DFT results

K2CrIr3P4 (C222) by r2SCAN -> mass per unit volume 6.76 g/cm^3, energy relative to the most stable decomposition products 14 meV/atom, E_coh 4.68 eV atom⁻¹, electronic density of states at the Fermi level N(E_F) 0.24 per eV per atom
ScMn6GaSn5 (P6mm) by r2SCAN -> mass per unit volume 7.10 g/cm^3, energy relative to the most stable decomposition products 49 meV/atom, E_coh 3.41 eV atom⁻¹, electronic density of states at the Fermi level N(E_F) 0.62 per eV per atom
Ba3FeO5 (I4/mcm) by r2SCAN -> mass per unit volume 5.86 g/cm^3, E_coh 5.28 eV atom⁻¹
AgAu2Sn2 (P-3m1), no spin by r2SCAN -> mass per unit volume 10.91 g/cm^3, E_coh 3.31 eV atom⁻¹, electronic density of states at the Fermi level N(E_F) 0.31 per eV per atom
YCuTe2 (P3m1) by r2SCAN+rVV10 -> mass per unit volume 6.10 g/cm^3, energy relative to the most stable decomposition products 24 meV/atom, E_coh 4.42 eV atom⁻¹
BaYCuSe3 (Cmcm) by PBE -> mass per unit volume 5.56 g/cm^3, energy relative to the most stable decomposition products -57 meV/atom, E_coh 4.52 eV atom⁻¹
Hf5Sn2Sb2 (Cmcm) by r2SCAN -> mass per unit volume 11.74 g/cm^3, energy relative to the most stable decomposition products 25 meV/atom, E_coh 5.32 eV atom⁻¹, electronic density of states at the Fermi level N(E_F) 0.31 per eV per atom
CsFe4As4 (Cmmm) by r2SCAN -> mass per unit volume 4.60 g/cm^3, energy relative to the most stable decomposition products 51 meV/atom, E_coh 3.65 eV atom⁻¹, electronic density of states at the Fermi level N(E_F) 0.22 per eV per atom